First-principles data

Tl3Zn2SnF9 (P-3m1)
functional: r2SCAN + spin-orbit coupling
magnitude of the valence-band spin splitting: 0.00 meV
valence-band spin-splitting constant: 0.00 eV Å
spin-splitting energy ΔE (CB): 0.00 meV
CB spin-splitting coefficient α: 0.00 eV Å

AgCO2 (P21/c)
functional: r2SCAN + spin-orbit coupling
magnitude of the valence-band spin splitting: 0.00 meV
valence-band spin-splitting constant: 0.00 eV Å
spin-splitting energy ΔE (CB): 0.00 meV
CB spin-splitting coefficient α: 0.00 eV Å

CsB5O8 (P21/c)
functional: r2SCAN + spin-orbit coupling
magnitude of the valence-band spin splitting: 0.00 meV
valence-band spin-splitting constant: 0.00 eV Å
spin-splitting energy ΔE (CB): 0.00 meV
CB spin-splitting coefficient α: 0.00 eV Å

C22H16Cd2N6O8 (P-1)
functional: r2SCAN + spin-orbit coupling
magnitude of the valence-band spin splitting: 0.00 meV
valence-band spin-splitting constant: 0.00 eV Å
spin-splitting energy ΔE (CB): 0.00 meV
CB spin-splitting coefficient α: 0.00 eV Å